Simulation summary

Crystal, Symmetry, System, Theory, Remark, Result
tetragonal Al3V, No. 139, "exchange of a host Al atom with a neighboring Al vacancy, Al(2b) → Al(4d) jump, d = 2.78 Å, fractional displacement (-0.5, 0, -0.25), D0_22 structure", DFT (r2SCAN), not checked against measurements, saddle-point energy relative to the initial state 1.01 eV; reverse barrier height Eb(reverse) 1.25 eV
cubic Mo, No. 229, "exchange of a solute Ag atom with a neighboring Mo vacancy, 2.73 Å hop along (0.5, 0.5, 0.5) in fractional coordinates", DFT (r2SCAN), not checked against measurements, saddle-point energy relative to the initial state 0.67 eV